When the reaction N-H* + SiCl4 → N-SiCl3* + HCl (first ligand exchange) on β-Si₃N₄ (0001) surface with NH₂ and NH densities of 6.0 and 6.0 nm⁻², respectively (A = 1.50 nm² per surface cell) is calculated with transition-state theory on ωB97M-V//r2SCAN+rVV10 (remark: r2SCAN+rVV10 missed its lab check on barriers; a lower path may exist), the log10(rate/s⁻¹) per free site from the gas at 1 Torr, 100 °C is 3.4, the log10(rate/s⁻¹) per free site from the gas at 1 Torr, 200 °C is 2.8, the log10(rate/s⁻¹) per free site from the gas at 1 Torr, 300 °C is 2.4, the log10(rate/s⁻¹) per free site from the gas at 1 Torr, 400 °C is 2.1, the base-10 logarithm of the rate constant (s⁻¹) at 100 °C, with the adsorbed state as the initial state is 10.6 and the base-10 logarithm of the rate constant (s⁻¹) at 200 °C, with the adsorbed state as the initial state is 11.1. When the etch step (*Ge)2(*GeCl)SiCl + HCl(g) → (*Ge)2SiCl2 + *GeHCl (HCl breaking the Si-Ge dimer bond; Ge in place of three of the site's Si neighbours) on Si(100)-(2×1), with one Cl on each dimer atom (1.18 nm² cell) is calculated with transition-state theory on r2SCAN+rVV10 (remark: this method missed its lab check on barriers), the log10(rate/s⁻¹) per free site, from the gas at 1 Torr and 25 °C is -23.0, the log10(rate/s⁻¹) per free site, from the gas at 1 Torr and 250 °C is -12.0, the log10(rate/s⁻¹) per free site, from the gas at 1 Torr and 600 °C is -6.1, the base-10 logarithm of the forward rate constant in s⁻¹ at 25 °C, with the adsorbed state as the initial state is -16.6 and the base-10 logarithm of the forward rate constant in s⁻¹ at 250 °C, with the adsorbed state as the initial state is -4.7. We ran transition-state theory on HSE06-D3(BJ)//r2SCAN+rVV10 on the reaction O-AlEt2* + H → O-AlEt(CH2CH2)* + H2 (hydrogen abstraction by a radical; following O-H* + AlEt3 → O-AlEt2* + C2H6; the grafted Al is bonded to one O and one OH of the surface) on α-cristobalite SiO₂(101) surface with 4.9 single silanol groups/nm² (in-plane supercell area of 1.63 nm²) (remark: not checked against measurements) and found that its log10(r/s⁻¹) per free site from the gas at 1 Torr and 100 °C is 3.6, its log10(r/s⁻¹) per free site from the gas at 1 Torr and 200 °C is 3.9, its log10(r/s⁻¹) per free site from the gas at 1 Torr and 300 °C is 4.1 and its log10(r/s⁻¹) per free site from the gas at 1 Torr and 400 °C is 4.3. When the etch step *HfF4 + HCl(g) → *HfF4-Cl + H (on 1 O) (HCl splitting its H-Cl bond) on fluorinated monoclinic HfO2(-111), with 18.3 F per nm² (at a site where one Hf atom starts bonded to O at 1.96, O at 1.98, O at 2.22, F at 2.01, F at 2.05, F at 2.14, F at 2.34 Å, 1.31 nm² cell) is calculated with transition-state theory on rev-vdW-DF2//r2SCAN+rVV10 (remark: not checked against measurements; the surface is metastable, as it has a lower form), the log10(rate/s⁻¹) per free site, from the gas at 1 Torr and 25 °C is -13.2, the log10(rate/s⁻¹) per free site, from the gas at 1 Torr and 250 °C is -6.6, the log10(rate/s⁻¹) per free site, from the gas at 1 Torr and 600 °C is -3.0, the base-10 logarithm of the forward rate constant in s⁻¹ at 25 °C, with the adsorbed state as the initial state is -7.2 and the base-10 logarithm of the forward rate constant in s⁻¹ at 250 °C, with the adsorbed state as the initial state is 1.1. We ran transition-state theory on HSE06-D3(BJ)//r2SCAN+rVV10 with a ωB97M-V cluster correction on the etch step (*Ge)3GeF + HCl(g) → (*Ge)2GeClF + *GeH (HCl breaking the Ge-Ge back bond) on Ge(111) with a monolayer of H (one on each outermost Ge atom) (simulation cell of 1.25 nm²) (remark: r2SCAN+rVV10 missed its lab check on barriers) and found that its log10(r/s⁻¹) for barrier crossing per vacant site from the gas at 1 Torr and 25 °C is -28.0, its log10(r/s⁻¹) for barrier crossing per vacant site from the gas at 1 Torr and 250 °C is -14.7, its log10(r/s⁻¹) for barrier crossing per vacant site from the gas at 1 Torr and 600 °C is -7.5, its log10 of the forward rate constant (s⁻¹) at 25 °C, starting from the adsorbed reactant is -23.2, its log10 of the forward rate constant (s⁻¹) at 250 °C, starting from the adsorbed reactant is -8.0 and its log10 of the forward rate constant (s⁻¹) at 600 °C, starting from the adsorbed reactant is 0.1. We ran transition-state theory on ωB97M-V//r2SCAN+rVV10 on the etch step (*Si)GeF3 + HF(g) → *SiH + GeF4(g) (HF breaking the last Ge-Si back bond; once the site has reacted with 2 HF) on (100)-(2×1) Si₀.₅Ge₀.₅ with one H on each dimer atom (1.22 nm² cell, Ge site starting with 1.72, 1.74 and 1.74 Å bonds to F and one 2.39 Å bond to Si) (remark: r2SCAN+rVV10 missed its lab check on barriers; a lower path may exist; one random arrangement of the alloy) and found that its log10(rate/s⁻¹) per free site, from the gas at 1 Torr and 25 °C is -28.7, its log10(rate/s⁻¹) per free site, from the gas at 1 Torr and 250 °C is -15.3, its log10(rate/s⁻¹) per free site, from the gas at 1 Torr and 600 °C is -8.0, its base-10 logarithm of the forward rate constant in s⁻¹ at 25 °C, with the adsorbed state as the initial state is -24.8, its base-10 logarithm of the forward rate constant in s⁻¹ at 250 °C, with the adsorbed state as the initial state is -9.0 and its base-10 logarithm of the forward rate constant in s⁻¹ at 600 °C, with the adsorbed state as the initial state is -0.6. We ran transition-state theory on r2SCAN+rVV10 on the reaction C2H4(g) → C2H4* (addition to dangling bonds; one C atom bonds to each site) at an atom of a step's edge and a top atom bonded to it (bare Si and bare C) on stepped 4H-SiC(0001̄) surface with bilayer steps, H-terminated except at the reaction site (A = 2.62 nm² per surface cell) (remark: this method missed its lab check on barriers) and found that its log10(rate/s⁻¹) per free site from the gas at 1 Torr, 1100 °C is 2.6, its log10(rate/s⁻¹) per free site from the gas at 1 Torr, 1350 °C is 2.6 and its log10(rate/s⁻¹) per free site from the gas at 1 Torr, 1600 °C is 2.7. When the reaction SiH4(g) + H* → SiH3* + H2(g) (exchange with a surface group; the molecule's Si atom gives one of its own H atoms to the leaving group, and takes the surface's) at a surface Si atom on Si(001)-2x1:H containing one P atom in the subsurface position right below the reaction site (A = 2.36 nm² per surface cell) is calculated with transition-state theory on RPBE//r2SCAN+rVV10 (remark: not checked against measurements), the log10(rate/s⁻¹) per free site from the gas at 1 Torr, 400 °C is -11.9, the log10(rate/s⁻¹) per free site from the gas at 1 Torr, 600 °C is -7.8, the log10(rate/s⁻¹) per free site from the gas at 1 Torr, 800 °C is -5.1 and the log10(rate/s⁻¹) per free site from the gas at 1 Torr, 1000 °C is -3.3. When the etch step HBr(g) → Br (on 3 Au) + H (on 1 Au) (HBr breaking its H-Br bond) on bare Au(111) surface (surface area of 1.16 nm² per cell) is calculated with transition-state theory on RPBE//r2SCAN+rVV10 (remark: not checked against measurements), the log10(rate/s⁻¹) per free site, from the gas at 1 Torr and 25 °C is -7.8, the log10(rate/s⁻¹) per free site, from the gas at 1 Torr and 250 °C is -3.2 and the log10(rate/s⁻¹) per free site, from the gas at 1 Torr and 600 °C is -0.6. We ran transition-state theory on r2SCAN+rVV10 on the reaction H2O(g) → OH* + H* (dissociative adsorption; OH goes to the In rest atom and H to the In adatom) at an adatom and the nearest rest atom (bare In and bare In) on clean InN(0001)-(2×2) with In adatoms (A = 1.30 nm² per surface cell) (remark: this method missed its lab check on barriers) and found that its log10(rate/s⁻¹) per free site from the gas at 1 Torr, 400 °C is 3.7, its log10(rate/s⁻¹) per free site from the gas at 1 Torr, 550 °C is 3.5, its log10(rate/s⁻¹) per free site from the gas at 1 Torr, 700 °C is 3.4, its base-10 logarithm of the rate constant (s⁻¹) at 400 °C, with the adsorbed state as the initial state is 6.8, its base-10 logarithm of the rate constant (s⁻¹) at 550 °C, with the adsorbed state as the initial state is 7.8 and its base-10 logarithm of the rate constant (s⁻¹) at 700 °C, with the adsorbed state as the initial state is 8.6.